compound  system  theory  remark  longitudinal bulk acoustic wave velocity along the c axis, open circuit [km/s]
wurtzite-type AlN containing Hf at 6.25% of cation sites and charge-balancing cation vacancies at 2.08% of cation sites  stress-free, Al44Hf3N48 SQS supercell, one configuration  PBEsol  -  9.27
wz-GaN:Mg,Zr with 8.33% Mg and 8.33% Zr as percentages of all cation sites  (0001) growth plane, +2% biaxial strain, disorder represented by a single quasi-random Ga40Mg4Zr4N48 supercell  LDA  not checked against measurements  7.32
wz-Al0.67Sc0.33N:Ca,Hf with 2.08% Ca and 2.08% Hf as percentages of all cation sites  stress-free, Al30Sc16HfCaN48 SQS supercell, one configuration  LDA  -  8.16
wurtzite AlN with Ca on 16.7% of the cation sites and Ti on 16.7% of the cation sites  (0001) film at -3% biaxial strain, one quasi-random Al32Ca8Ti8N48 cell  LDA  not checked against measurements  9.37
wz-AlN:Be,Si with 12.5% Be and 12.5% Si as percentages of all cation sites  stress-free, Al36Be6Si6N48 SQS supercell, one configuration  r2SCAN  -  10.97
wurtzite GaN with Dy on 8.33% of the cation sites  stress-free, one quasi-random Ga44Dy4N48 cell  PBEsol  not checked against measurements  7.13
wz-GaN:Ca,Ti with 16.7% Ca and 16.7% Ti as percentages of all cation sites  (0001) growth plane, -2% biaxial strain, disorder represented by a single quasi-random Ga32Ca8Ti8N48 supercell  r2SCAN  not checked against measurements  7.36
wurtzite GaN with Ca on 33.3% of the cation sites and Nb on 16.7% of the cation sites  stress-free, one quasi-random Ga24Ca16Nb8N48 cell  PBEsol  not checked against measurements  4.87